First-principles data

Calculations on neutral Se on the W site in WMoSe4 (P-6m2) (supercell of 24 atoms) with PBE+rVV10L yield a total magnetization of the cell of 0.000 Bohr magnetons and a highest spin magnetic moment among all atomic sites of 0.001 Bohr magnetons.

Calculations on a neutral vacancy on the Mn sublattice in MnAl2O4 spinel (Fd-3m) (supercell of 28 atoms) with RPBE (remark: doubtful: the moment doesn't fit the electron count, so bands are partly filled on this k-mesh) yield a total magnetization of the cell of 5.164 Bohr magnetons and a highest spin magnetic moment among all atomic sites of 4.211 Bohr magnetons.

With PBEsol, we obtain for a neutral vacancy on the Sn sublattice in cubic BaSnO3 (supercell of 40 atoms) (remark: doubtful: the moment doesn't fit the electron count, so bands are partly filled on this k-mesh) a total magnetization of the cell of 3.334 Bohr magnetons and a highest spin magnetic moment among all atomic sites of 0.293 Bohr magnetons.

With r2SCAN, we obtain for O substituting for N in LiCa3MgB3N6 (R-3m) (1 in 12) a total magnetization of the cell of 1 Bohr magnetons and a highest spin magnetic moment among all atomic sites of 0.074 Bohr magnetons.

Calculations on a neutral vacancy on the Ga sublattice in cubic GaAs (supercell of 32 atoms) with RPBE (remark: doubtful: the moment doesn't fit the electron count, so bands are partly filled on this k-mesh) yield a total magnetization of the cell of 1.846 Bohr magnetons and a highest spin magnetic moment among all atomic sites of 0.202 Bohr magnetons.

With r2SCAN, we obtain for N incorporated on the O sublattice (next to 3 Mg and 1 Zn) in Mg2Zn3O5 (Imm2) (10% N substitution) a total magnetization of the cell of 1 Bohr magnetons.

Calculations on vanadium incorporated on the W sublattice in SrWO4 (I4_1/amd) (25% V substitution) with r²SCAN+rVV10 yield a total magnetization of the cell of 1 Bohr magnetons and a highest spin magnetic moment among all atomic sites of 0.230 Bohr magnetons.

Calculations on a neutral Al vacancy (site 2 of 2) in Al2B3N5 (R3m) (40-atom cell) with HSEsol (remark: doubtful) yield a total magnetization of the cell of 0.500 Bohr magnetons and a highest spin magnetic moment among all atomic sites of 0.205 Bohr magnetons.